Simulation summary

Task: estimate the r2SCAN+rVV10 with HSE06 band edges result for Pnma YScO3(100) on F-43m SiGe(110).
Answer: valence band offset of YScO3 with respect to SiGe -3.70 eV and conduction band offset of YScO3 with respect to SiGe 1.60 eV

Task: estimate the r2SCAN+rVV10 result for a body-centered cubic Nb(110)/orthorhombic AlInN2(010) [wurtzite (10-10)] junction, fit 4 (remark: this method failed a lab check: work of separation).
Answer: interface separation energy 3.49 J m-2

Task: estimate the r2SCAN+rVV10 with HSE06 band edges result for an orthorhombic YF3(010)/tetragonal Cu2ZnGeS4(110) junction.
Answer: valence band offset of YF3 with respect to Cu2ZnGeS4 -4.97 eV and conduction band offset of YF3 with respect to Cu2ZnGeS4 3.68 eV

Measurements on GaPO4 (trigonal, P3121) find a formation enthalpy of -1413 kJ/mol.
Q: What does DFT-r2SCAN give for hexagonal gallium(III) phosphate (P6_222)?
A: The formation energy from the elements is -2.3 eV atom⁻¹.

Task: estimate the r2SCAN+rVV10 result for the Ir(111)/Ta2O5(110) interface (remark: this method failed a lab check: a work of adhesion's change between two substrates).
Answer: work of interfacial separation per unit area 1.39 J m-2, work of adhesion (capped at twice the metal surface energy) 1.39 J m-2 and contact angle θ 121 degrees

Q: What does r2SCAN+rVV10 with HSE06 band edges give for a low-BaSi2O5(100)/tetragonal SnO2(100) junction?
A: The valence band offset of BaSi2O5 with respect to SnO2 is -0.644 eV and the conduction band offset of BaSi2O5 with respect to SnO2 is 3.18 eV.

Q: What does r2SCAN+rVV10 give for a hexagonal Re(0001)/face-centered cubic Al(111) junction?
A: The interface separation energy is 5.01 J m-2, the minimum distance across the interface d_min is 2.69 Å and the Φ(Re) − Φ(Al) is 0.837 eV.

Q: What does r2SCAN+rVV10 give for a tetragonal Ca3BN3(110)/rhombohedral MoS2(0001) junction?
A: The interface separation energy is 0.648 J m-2, the minimum distance across the interface d_min is 2.97 Å and the interface dipole (ID) is -2.04 eV.

Q: What does r2SCAN+rVV10 give for a monoclinic HfSe3(001)/tetragonal CuInSe2(103) junction?
A: The interface separation energy is 0.224 J m-2, the minimum distance across the interface d_min is 2.39 Å and the interface dipole (ID) is -0.254 eV.

Q: What does r2SCAN+rVV10 give for P-4m2 InGaSb2(100) [zincblende (110)] on P63/mmc BaAgSb(10-10)?
A: The interface separation energy is 0.546 J m-2, the minimum distance across the interface d_min is 2.61 Å and the interface dipole (ID) is 0.658 eV.

Task: estimate the r2SCAN+rVV10 result for a bilayer with MoSeTe on top of W0.5Mo0.5Te2.
Answer: interlayer adhesion energy 17.2 meV/Å², interlayer separation 3.92 Å and interfacial dipole shift -0.0302 eV

Q: What does HSE06 + spin-orbit coupling give for the junction between Ge0.96875Si0.03125 and Ge0.125Si0.875, pseudomorphic on Si(001)?
A: The conduction band offset of Ge0.125Si0.875 with respect to Ge0.96875Si0.03125 is -0.344 eV, the valence band offset of Ge0.96875Si0.03125 with respect to Ge0.125Si0.875 is 0.883 eV, the computed energy gap of Ge0.96875Si0.03125 is 0.483 eV and the computed energy gap of Ge0.125Si0.875 is 1.02 eV.